Computed values

According to HSE06, missing O atom near the interface of amorphous Al₂O₃ with amorphous SiO₂ (2.1 Å into the amorphous Al2O3 from interface 1) (remark: one site in one model; shallow levels aren't counted; a lower structure may be missing) has a stable charge state at the a-Al₂O₃ VBM of 2 e and a most stable charge state when EF lies at the CBM of a-Al₂O₃ of 0.00 e.